Simulation summary

formula, space group, case, method, remark, result
C-type yttrium oxide, -, "F-on-O substitution complexed with a F-on-O substitution (F_{O}–F_{O}), charge +1, spin 1/2, about C1 symmetry, nucleus: F with 4 Y at 2.29 to 2.42 Å, part of the defect, 2.42 Å from the atom with the most spin", HSE06, this charge is never the stable one; in a test radical the isotropic part was over 25% off the all-electron value, isotropic ¹⁹F hyperfine coupling a 200 MHz; axial ¹⁹F hyperfine coupling b (A∥ = a + 2b) 26.9 MHz
AlN, P63mc, "interstitial Be at the threading mixed (a+c) dislocation, Burgers vector 1/3⟨11-23⟩, line along [0001], glide plane (1-100), lowest core structure found, one defect per 10.0 Å of line", r2SCAN, not checked against measurements, "transition level above the bulk valence band (+2/0, at the core) 1.93 eV; transition level above the bulk valence band (0/-2, at the core) 3.40 eV; transition level above the bulk valence band (+2/+1, in the bulk) 3.00 eV; transition level above the bulk valence band (+1/0, in the bulk) 3.88 eV"
O vacancy with added H near the interface of amorphous SiO2 on β-Ga2O3(-201), -, "at a depth of 1.0 Å inside the β-Ga2O3, measured from interface 1", HSE06, one site in one model; the passivant doesn't stay bonded at the defect; the defect moves or rebonds away from this site, "net spin moment (charge state +2) 1 μB; length of the H atom's shortest bond, to O (charge state +2) 0.972 Å; intrinsic atomic orbital (IAO) charge of the H atom (charge state +2) 0.43 e; largest Hirshfeld spin of one atom, on Ga (charge state +2) 0.56 μB"
the gas-phase dissociative ionization e⁻ + Fe(CO)4(PF3) → Fe(CO)4 + PF3⁺ + 2 e⁻, -, -, PBE0-D3(BJ)//ωB97X-D3(BJ), not checked against measurements; the double hybrid and the other functionals disagree; a ground state's spin is unsure, thermochemical threshold energy at 0 K 12.73 eV